First-principles data

When a C atom (bonded to 1 N at 1.57 Å and 3 Si at 1.93 to 1.96 Å; bonded to the added N; 1.3 Å into the 4H-SiC from the interface at the Si face (0001) of 4H-SiC) at a C dangling bond (backed by three C, a C on a Si site of the top layer) with N in place of the C (charge 0; 0.9 Å into the 4H-SiC from the interface at the Si face (0001) of 4H-SiC) in a stack of SiO2 on the {0001} faces of 4H-SiC (structural model 4) is calculated with HSE06 ΔSCF (remark: atoms' shifts narrowly missed their lab check; one small model of the interface), the core-level C 1s binding-energy shift (relative to the mean line inside the 4H-SiC without the defect) is 1.38 eV. When interstitial oxygen in amorphous indium gallium oxide (In:Ga = 2:1) (charge -2, as an oxide ion, with O bonded to Ga at 1.94 Å, In at 2.19 Å, In at 2.35 Å, In at 2.35 Å) is calculated with DFT (r2SCAN) (remark: a learned potential made the glass), the highest harmonic wavenumber of the defect's atoms, with the host held is 504 cm-1 and the Bader charge of that O is -1.31 e. We ran rev-vdW-DF2 on SiBrCl2* → SiBrCl* + Cl* on the Si-terminated tetragonal MoSi2(112) surface (remark: this method missed its lab check; the saddle is mainly another motion than the bond's breaking) and found that its activation barrier from the adsorbed reactant is 0.16 eV. We ran DFT (r2SCAN) on F bound to the Al vacancy in scandium trialuminide in Pm-3m (F coordinated by 1 Al and 2 Sc) (remark: not checked against measurements) and found that its binding energy of interstitial F to the vacancy (positive if they attract, without zero-point energy) is 1.21 eV and its binding energy of interstitial F to the vacancy (positive if they attract, with zero-point energy) is 1.21 eV. We ran r2SCAN+rVV10 on P42/nmc tetragonal HfO2, Mg on 3.12% of cation sites, compensating O vacancies on 1.56% of O sites (-1% biaxial strain relative to the polar phase's (001) plane, lowest-energy orientation for this phase, one Hf31MgO63 SQS cell) (remark: the tetragonal cell is distorted, and is tetragonal only on average) and found that its effective coordination number of Mg is 4.9, its mean bond length of Mg is 2.073 Å, its effective coordination number of Hf is 6.6, its mean bond length of Hf is 2.125 Å, its effective coordination number of O is 3.4 and its mean bond length of O is 2.127 Å. We ran DFT (r2SCAN) on the O–Si complex (O(i)–Si(Y)) in C-type yttrium(III) oxide (charge +1, on the Y site with 6 O at 2.25 to 2.33 Å, atom: Y with 7 O at 2.23 to 2.62 Å, 2.6 Å from the defect) and found that its Bader charge of Y (ground state) is 2.21 e and its change in the Bader charge of Y (from the perfect crystal) is 0.01 e. We ran ωB97M-V without VV10//ωB97X-D3(BJ) on gaseous GaCl2(NSi2H6) (name: dichloro(disilylamido)gallium) and found that its dipole moment is 1.22 D. We ran DFT (r2SCAN) on a struck N lattice atom in trisilicon tetranitride (β-Si3N4 structure, PKA off the threefold axes with 3 Si neighbors, 182-atom supercell, 0 K, recoil direction ~3° from [10-10] and 74° from the direction to a bonded neighbor, impact parameter 0.2 Å with the N atom 4.2 Å ahead, single trajectory, PKA energy 20.6 eV) (remark: not checked against measurements) and found that its potential energy over the perfect crystal's (at the trajectory's highest frame) is 17.35 eV. We ran DFT (r2SCAN) on a Ga atom (bonded to 4 O; to 5 O without the defect; 3.52 Å from the defect) at an O vacancy holding one H (charge -1; as H on metal; the missing O was bonded to 3 Ga; nearest metals Ga at 1.5 Å, Ga at 1.7 Å, Ga at 2.2 Å, Ga at 2.9 Å and Ga at 3.4 Å) in amorphous form of Ga2O3 (remark: not checked against measurements; a learned potential made the glass; metals trap two of the electrons, and in HSE06 such forms are almost never as stable as charge +1; includes a lasting rearrangement of the glass; without the cell's charged background, about 0.2 eV higher per unit of positive charge; with the core hole its sign may differ) and found that its initial-state Ga 1s binding-energy shift (relative to its element's mean in the defect-free film) is -0.22 eV and its initial-state Ga 1s binding-energy shift (relative to the same atom without the defect) is -0.24 eV. We ran r2SCAN-D4//ωB97X-D3(BJ) on the gas-phase dissociation SnMe2(OMe) → SnMe2 + OCH3 (remark: not checked against measurements) and found that its bond dissociation energy at 0 K is 2.25 eV. We ran PBEsol + Boltzmann transport with a constant mean free path on Y2Ni3Si5 in Ibam (r2SCAN-relaxed structure, c < a < b) (remark: the same calculation in r2SCAN missed its lab check) and found that its ordinary weak-field Hall coefficient at 295 K (negative if electron-like) (field along a) is 6.70 ×10⁻¹⁰ m³/C, its ordinary weak-field Hall coefficient at 295 K (negative if electron-like) (field along b) is 8.65 ×10⁻¹⁰ m³/C, its ordinary weak-field Hall coefficient at 295 K (negative if electron-like) (field along c) is 9.48 ×10⁻¹⁰ m³/C and its ordinary weak-field Hall coefficient at 295 K (negative if electron-like) (averaged over directions) is 8.28 ×10⁻¹⁰ m³/C. We ran scalar-relativistic CCSD(T) on the Ge–Ag pair (neutral atoms, isolated) (most stable electronic state found, E = 0 for the dissociated atoms) (remark: not checked against measurements) and found that its interaction energy (1.4 Å apart) is 24.96 eV, its interaction energy (1.5 Å apart) is 15.19 eV, its interaction energy (1.6 Å apart) is 8.899 eV, its interaction energy (1.8 Å apart) is 2.259 eV, its interaction energy (2 Å apart) is -0.458 eV and its interaction energy (2.2 Å apart) is -1.471 eV. When an O atom (neighbours Zn at 2.01 Å (which has 4 O), Ga at 2.02 Å (3 O), In at 2.21 Å (5 O), In at 2.21 Å (4 O); 2.51 Å from the defect) at an O vacancy (charge 0; the missing O was bonded to 2 In and 1 Ga; nearest metals Ga at 1.4 Å, In at 1.7 Å, In at 2.3 Å, Ga at 3.3 Å and Zn at 3.8 Å) in a-InGaZnO4 (low density, 4.75 g/cc) is calculated with HSE06 ΔSCF on r2SCAN geometries (remark: not checked against measurements; a learned potential made the glass), the core-level O 1s binding-energy shift (relative to its element's mean in the defect-free film) is -0.04 eV. We ran HISS on a Si dangling bond (backed by three O) with B in place of the Si near the interface of SiO2 on Si(110) (4.3 Å deep in a-SiO2, measured from interface 2) (remark: one site in one model; not checked against measurements) and found that its passivation reaction energy (negative if exothermic) exchanging atoms with α-rhombohedral B and Si (Fermi level at mid-gap of Si) is -1.36 eV. We ran ωB97M-V/SMD//B3LYP-D4 on the aqueous-phase reaction between H3PO4 and SiF(OH)3 giving Si(OH)3(OP(O)(OH)2) and HF (1 M in pure H2O, no dissociation, no explicit solvent waters) (remark: checked against only a few measurements; the continuum hydrates HF too weakly) and found that its Gibbs energy of reaction at 25 °C is 41.6 kJ/mol and its electronic energy of reaction is 28.7 kJ/mol. We ran HSE06 on r2SCAN geometries on an O atom (bonded to 1 In and 3 Zn; 3.96 Å from the defect) at interstitial H (charge -1; as a hydroxyl; nearest metals Zn at 2.5 Å, Zn at 2.6 Å, In at 2.7 Å, In at 2.9 Å and Zn at 2.9 Å) in amorphous 2:1:3 indium-gallium-zinc oxide (remark: such values missed their lab check; a learned potential made the glass; it may ionize in a larger cell; metals trap two of the electrons, and in HSE06 such forms are almost never as stable as charge +1) and found that its quadrupole coupling C_Q of ¹⁷O is -2.35 MHz. We ran transition-state theory on r2SCAN+rVV10 on Mo(CO)6 adsorbed on a full inhibitor layer of butylamine (bound by BuNH2 + OH* → C4H10N* + H2O; 3.6 per nm²) on amorphous Al2O3 with 7.2 OH per nm² (1.11 nm² cell, gas at 10 Pa) (remark: not checked against measurements; one patch of a glass that a learned potential made; the slab has a lower form; with estimated vibrations) and found that its log10 of the equilibrium fractional coverage by the intact molecule, ignoring reactions (250 °C) is -8.1. When bilayer H-MoTe2 at 0° twist with the stacking sequence AbA BcB (εxx = εyy = -4%, atomic planes listed from the bottom, A/B/C for anions and a/b/c for cations) is calculated with DFT (LDA) (remark: not checked against measurements), the valence band maximum relative to the vacuum above is -4.684 eV and the conduction band minimum relative to the vacuum above is -4.148 eV. We ran DD-RSH-CAM on C on O's site in Pb2ZrTiO6 in R3m (on the 9b site with 1 Zr + 1 Ti + 1 Pb neighbours at a mean 2.19 Å) (remark: an unsure finite-size correction) and found that its transition level above valence band (+6/+4) is 2.59 eV and its transition level below conduction band (+6/+4) is 1.79 eV. We ran DFT (r2SCAN) on HfBi2 in Pnnm (with b the longest axis and c the shortest) (remark: without dispersion, so weakly bound layers or chains may lie too far apart) and found that its lattice constant a is 10.249 Å, its lattice constant b is 15.643 Å and its lattice constant c is 4.025 Å. We ran B2GP-PLYP-D3(BJ)//ωB97X-D3(BJ) on gaseous FCO (name: fluoroformyl radical) (remark: not checked against measurements) and found that its vertical ionization energy is 11.22 eV, its vertical electron affinity is 1.21 eV, its adiabatic electron affinity (the anion is much stretched) is 2.30 eV and its anion vertical detachment energy (the anion is much stretched) is 3.80 eV. We ran r2SCAN+rVV10 on the ligand transfer F* + SiCl4 → Cl* + SiFCl3, which hands Cl to a top Si atom (originally bonded to 3 O and 1 F) on α-cristobalite SiO2(101), θ(F) = 4.9 nm⁻² (surface unit cell of 1.63 nm²) (remark: this method missed its lab check on barriers) and found that its activation barrier (from the adsorbed state) is 2.12 eV, its transition-state energy (relative to the separated reactants) is 1.75 eV, its reverse barrier (from the adsorbed products) is 2.15 eV and its overall barrier (largest rise from any state to a later one, desorption included) is 2.12 eV. We ran scalar-relativistic CCSD(T) on the Cd–Os pair (neutral atoms, isolated) (most stable electronic state found, E = 0 for the dissociated atoms) (remark: not checked against measurements; lacks spin-orbit coupling, which matters here) and found that its interaction energy (1.1 Å apart) is 177.0 eV, its interaction energy (1.2 Å apart) is 115.7 eV, its interaction energy (1.3 Å apart) is 76.24 eV, its interaction energy (1.4 Å apart) is 50.73 eV, its interaction energy (1.5 Å apart) is 33.74 eV and its interaction energy (1.6 Å apart) is 22.68 eV. When a single Mo adatom on bare WC(0001), ending in W is calculated with r2SCAN+rVV10, the distance to the nearest W atom (at its lowest site) is 2.52 Å, the height above the clean surface's outermost atom (at its lowest site) is 1.89 Å, the Bader charge (at its lowest site) is -0.06 e and the magnitude of its Hirshfeld spin moment (at its lowest site) is 0.00 μB. When the etch step *Ir + *Br → IrBr(g) (the Ir is an adatom, and takes Br from the terrace) on Br-covered Ir(111) (1.0 Br atoms per nm² on the terrace) (surface unit cell of 1.02 nm²) is calculated with r2SCAN+rVV10, the Ir-Br distance at the transition state (a bond that the reaction forms) is 3.22 Å, the Ir-Br distance at the transition state (a bond that the reaction breaks, shorter of two) is 2.87 Å, the Ir-Br distance at the transition state (a bond that the reaction breaks, longer of two) is 3.40 Å and the lower bound on the transition state's imaginary frequency is 67 cm-1. We ran r2SCAN-D4//PBE0-D3(BJ) on the gas-phase reaction SiF(CH3)3 → Si(CH2)(CH3)2 + HF (remark: the same calculation in ωB97M-V missed its lab check on main-group barriers; the saddle lies below the separated products) and found that its activation enthalpy at 298 K (one step) is 331.2 kJ/mol. We ran transition-state theory on ωB97M-V//r2SCAN+rVV10 on the reaction O-H* + AlMe2(OiPr) → O-AlMe(OiPr)* + CH4 (AlMe2(OiPr) = isopropoxodimethylaluminium) on OH-terminated amorphous HfO2 (6.7 OH nm⁻²) (surface cell area 1.19 nm², p = 10 Pa) (remark: r2SCAN+rVV10 missed its lab check on sticking probabilities; includes a rearrangement of the surface; one patch of a glass that a learned potential made; with estimated vibrations) and found that its log10 of the net rate per site in s⁻¹, ignoring competing reactions (150 °C) is -0.5, its log10 of the net rate per site in s⁻¹, ignoring competing reactions (250 °C) is 2.1, its log10 of the net rate per site in s⁻¹, ignoring competing reactions (350 °C) is 3.7 and its log10 of the net rate per site in s⁻¹, ignoring competing reactions (450 °C) is 4.2. We ran RPBE//rev-vdW-DF2 on the elementary step CH4* + * → CH3* + H* on Mo(321) (remark: not checked against measurements) and found that its reaction energy (each species adsorbed separately) is -0.77 eV. We ran B2GP-PLYP-D3(BJ)//ωB97X-D3(BJ) on the gas-phase dissociation IrOBr3 → IrBr3 + O (remark: not checked against measurements) and found that its bond dissociation energy at 0 K is 4.43 eV. We ran ωB97M-V//r2SCAN+rVV10 on the reaction Hf* + pyridine(g) → Hf(py)* (py = pyridine) at a top Hf atom (originally bonded to 6 F) on (100)-oriented HfF4 surface (surface unit cell of 1.52 nm²) (remark: not checked against measurements) and found that its reaction energy of the ligand's uptake is -1.93 eV. When bis(ethylcyclopentadienyl)ruthenium adsorbed on a full inhibitor layer of 1,3-dimethylimidazol-2-ylidene (bound by IMe → C5H7N2* + ½ H2; 3.4 per nm²) on clean Cu(111) (1.48 nm² surface unit cell) is calculated with rev-vdW-DF2//r2SCAN+rVV10 (remark: not checked against measurements), the molecular adsorption energy (negative if bound) is -0.61 eV. When the etch step (*Si)2(*SiCl)SiCl → (*Si)2SiCl2 + *Si (Cl moving from its neighbour; once the site has reacted with 1 Cl2) on clean Si(100) p(2×2) with asymmetric dimers (surface unit cell of 1.18 nm²) is calculated with transition-state theory on RPBE//r2SCAN+rVV10 (remark: r2SCAN+rVV10 missed its lab check on barriers), the log10 of the rate constant of crossing the barrier in s⁻¹ (25 °C) is -17.8, the log10 of the rate constant of crossing the barrier in s⁻¹ (250 °C) is -4.6 and the log10 of the rate constant of crossing the barrier in s⁻¹ (600 °C) is 2.4.